Computed values

| Crystal | Symmetry | Functional | Remark | Result |
|---|---|---|---|---|
| CoTi2Cu2 | P-3m1 | EAM (force field) | - | Hill shear modulus 34.12 GPa; aggregate Young's modulus Y (VRH) 92.74 GPa; elastic stiffness constant C11 158.3 GPa; elastic stiffness constant C12 94.88 GPa; elastic stiffness constant C13 70.58 GPa; elastic stiffness constant C33 199.8 GPa |
| Cu2MgSnS2Se2 | C2 | GAM | - | effective mass of electrons 0.11 m₀ |
| dimolybdenum boride | P-31m | DFT-r2SCAN | - | DOS within ~0.2 eV of E_F 0.501 states/eV per atom |
| Li2CdGeS3Te | Cm | MACE-MPA-0 (machine-learned potential) | - | mean atomic volume 24 A^3/atom |
| BaAlCuS3 | Cmcm | BLYP | - | effective mass of electrons 0.31 m₀ |
| IrAsTe | Pca2_1 | WC | - | effective mass of electrons 0.67 m₀ |
| Pb2SiGe2 | Cm | LAK | doubtful: it includes the strain energy of another functional's geometry | enthalpy of formation 0.3 eV/atom |
| carbon diselenide | P4_2/mnm | r2SCAN+D3(BJ) | - | crystal density 3.059 g/cc; average nearest-neighbor distance 1.690 Å; lattice parameter along the a axis 5.621 Å; lattice constant c 5.839 Å; mean radius of the first coordination shell around the selenium site 1.690 Å |